Simulation summary

r2SCAN meta-GGA run on Sr2VO3(PO4) (Cm) finished: occupation n_3d per V atom = 2.9, barycentre of the filled part of the V 3d band referenced to the valence band edge Ev = -3.17 eV, occupation n_3p per P atom = 1.0, barycentre of the filled part of the P 3p band referenced to the valence band edge Ev = -4.53 eV, occupation n_2p per O atom = 5.0, barycentre of the filled part of the O 2p band referenced to the valence band edge Ev = -2.18 eV
r2SCAN+rVV10 run on Cs3Sr2I2Cl5 (I4/mmm) finished: occupation n_5p per Cs atom = 6.0, barycentre of the filled part of the Cs 5p band referenced to the valence band edge Ev = -6.96 eV, occupation n_5p per I atom = 5.7, barycentre of the filled part of the I 5p band referenced to the valence band edge Ev = -0.36 eV, occupation n_3p per Cl atom = 5.8, barycentre of the filled part of the Cl 3p band referenced to the valence band edge Ev = -1.96 eV
r2SCAN meta-GGA run on Mg2NiSn2 (I41/amd) finished: occupation n_3d per Ni atom = 9.0, band center ε_3d − EF of occupied Ni states = -1.96 eV, occupation n_5s per Sn atom = 1.7, band center ε_5s − EF of occupied Sn states = -7.32 eV, occupation n_5p per Sn atom = 3.3, band center ε_5p − EF of occupied Sn states = -2.70 eV
r2SCAN meta-GGA run on ZrNi3Zn9 (C2/m) finished: occupation n_4d per Zr atom = 3.6, band center ε_4d − EF of occupied Zr states = -2.01 eV, occupation n_3d per Ni atom = 9.0, band center ε_3d − EF of occupied Ni states = -1.87 eV, occupation n_3d per Zn atom = 10, band center ε_3d − EF of occupied Zn states = -7.53 eV
r2SCAN meta-GGA run on Ta2RuB2 (P4/mbm) finished: occupation n_5d per Ta atom = 3.8, band center ε_5d − EF of occupied Ta states = -3.83 eV, occupation n_4d per Ru atom = 7.1, band center ε_4d − EF of occupied Ru states = -3.59 eV, occupation n_2p per B atom = 2.6, band center ε_2p − EF of occupied B states = -4.51 eV
r2SCAN+U run on Cu2MgMn4(PO4)6 (P1) finished: occupation n_3d per Cu atom = 9.2, barycentre of the filled part of the Cu 3d band referenced to the valence band edge Ev = -3.74 eV, occupation n_3d per Mn atom = 4.9, barycentre of the filled part of the Mn 3d band referenced to the valence band edge Ev = -3.59 eV, occupation n_3p per P atom = 1.0, barycentre of the filled part of the P 3p band referenced to the valence band edge Ev = -5.68 eV
r2SCAN+U run on SrNi2TeO6 (R3) finished: occupation n_2p per O atom = 5.1, barycentre of the filled part of the O 2p band referenced to the valence band edge Ev = -2.55 eV
r2SCAN meta-GGA run on AgIn2 (I4_1/amd) finished: occupation n_4d per Ag atom = 9.8, band center ε_4d − EF of occupied Ag states = -5.24 eV, occupation n_5s per In atom = 1.2, band center ε_5s − EF of occupied In states = -5.24 eV, occupation n_5p per In atom = 2.0, band center ε_5p − EF of occupied In states = -3.42 eV
r2SCAN meta-GGA run on ordered ZnSe0.2S0.8 (I-4m2) finished: occupation n_3d per Zn atom = 10, barycentre of the filled part of the Zn 3d band referenced to the valence band edge Ev = -6.27 eV, occupation n_4p per Se atom = 5.2, barycentre of the filled part of the Se 4p band referenced to the valence band edge Ev = -2.27 eV, occupation n_3p per S atom = 5.2, barycentre of the filled part of the S 3p band referenced to the valence band edge Ev = -2.77 eV
r2SCAN meta-GGA run on Hf2CoRhBi2 (Pm) finished: occupation n_5d per Hf atom = 3.0, barycentre of the filled part of the Hf 5d band referenced to the valence band edge Ev = -2.31 eV, occupation n_3d per Co atom = 8.1, barycentre of the filled part of the Co 3d band referenced to the valence band edge Ev = -1.46 eV, occupation n_4d per Rh atom = 8.4, barycentre of the filled part of the Rh 4d band referenced to the valence band edge Ev = -2.88 eV
r2SCAN meta-GGA run on CeCoGe3 (I4mm) finished: occupation n_5d per Ce atom = 2.3, band center ε_5d − EF of occupied Ce states = -3.36 eV, occupation n_4f per Ce atom = 1.2, band center ε_4f − EF of occupied Ce states = -0.49 eV, occupation n_3d per Co atom = 8.0, band center ε_3d − EF of occupied Co states = -1.94 eV
r2SCAN meta-GGA run on CaCl3F12 (R3c) finished: occupation n_3p per Cl atom = 3.2, band center ε_3p − EF of occupied Cl states = -5.19 eV, occupation n_2p per F atom = 5.4, band center ε_2p − EF of occupied F states = -2.76 eV
r2SCAN+rVV10 run on Rb2UTaS6 (R-3m) finished: occupation n_3p per S atom = 4.6, barycentre of the filled part of the S 3p band referenced to the valence band edge Ev = -2.35 eV
r2SCAN+U+rVV10 run on tolbachite (cupric chloride) finished: occupation n_3d per Cu atom = 9.3, barycentre of the filled part of the Cu 3d band referenced to the valence band edge Ev = -3.33 eV, occupation n_3p per Cl atom = 5.5, barycentre of the filled part of the Cl 3p band referenced to the valence band edge Ev = -2.20 eV
r2SCAN meta-GGA run on CrV2Te4 (Cm) finished: occupation n_3d per Cr atom = 4.9, band center ε_3d − EF of occupied Cr states = -2.24 eV, occupation n_3d per V atom = 3.8, band center ε_3d − EF of occupied V states = -1.53 eV, occupation n_5s per Te atom = 1.8, band center ε_5s − EF of occupied Te states = -11.41 eV
r2SCAN meta-GGA run on NaBiHgF6 (P3) finished: occupation n_6s per Bi atom = 1.9, barycentre of the filled part of the Bi 6s band referenced to the valence band edge Ev = -7.05 eV, occupation n_6p per Bi atom = 0.9, barycentre of the filled part of the Bi 6p band referenced to the valence band edge Ev = -3.90 eV, occupation n_5d per Hg atom = 9.9, barycentre of the filled part of the Hg 5d band referenced to the valence band edge Ev = -3.80 eV
r2SCAN meta-GGA run on Sr2Rh4GaSn3 (P-4m2) finished: occupation n_5s per Sn atom = 1.4, band center ε_5s − EF of occupied Sn states = -7.91 eV, occupation n_5p per Sn atom = 2.8, band center ε_5p − EF of occupied Sn states = -3.06 eV
r2SCAN meta-GGA run on Hf2NiGeSi (C2/m) finished: occupation n_4p per Ge atom = 3.0, band center ε_4p − EF of occupied Ge states = -3.74 eV, occupation n_3p per Si atom = 3.1, band center ε_3p − EF of occupied Si states = -4.10 eV
r2SCAN meta-GGA run on NiPt2Cu (P4/mmm) finished: occupation n_3d per Ni atom = 8.7, band center ε_3d − EF of occupied Ni states = -1.86 eV, occupation n_5d per Pt atom = 9.1, band center ε_5d − EF of occupied Pt states = -3.34 eV, occupation n_3d per Cu atom = 9.7, band center ε_3d − EF of occupied Cu states = -2.45 eV
r2SCAN meta-GGA run on FeCoPt2 (I4/mmm) finished: occupation n_3d per Fe atom = 6.5, band center ε_3d − EF of occupied Fe states = -3.63 eV, occupation n_3d per Co atom = 7.7, band center ε_3d − EF of occupied Co states = -2.49 eV, occupation n_5d per Pt atom = 9.0, band center ε_5d − EF of occupied Pt states = -3.76 eV
r2SCAN meta-GGA run on BaLa5In3 (P-62m) finished: occupation n_5p per Ba atom = 5.8, band center ε_5p − EF of occupied Ba states = -14.21 eV, occupation n_5d per La atom = 2.2, band center ε_5d − EF of occupied La states = -1.21 eV, occupation n_4f per La atom = 0.1, band center ε_4f − EF of occupied La states = -0.75 eV
r2SCAN+rVV10 run on C4H7NO2S (P2_12_12_1) finished: occupation n_2p per C atom = 2.6, barycentre of the filled part of the C 2p band referenced to the valence band edge Ev = -5.63 eV, occupation n_1s per H atom = 0.6, barycentre of the filled part of the H 1s band referenced to the valence band edge Ev = -6.34 eV, occupation n_2p per O atom = 4.7, barycentre of the filled part of the O 2p band referenced to the valence band edge Ev = -2.94 eV
r2SCAN meta-GGA run on TaRhIrPd (Pmmm) finished: occupation n_4d per Pd atom = 9.1, band center ε_4d − EF of occupied Pd states = -4.04 eV
r2SCAN+rVV10 run on C12H8Cl2O9Pb2S2 (P-1) finished: occupation n_3p per Cl atom = 5.1, barycentre of the filled part of the Cl 3p band referenced to the valence band edge Ev = -3.29 eV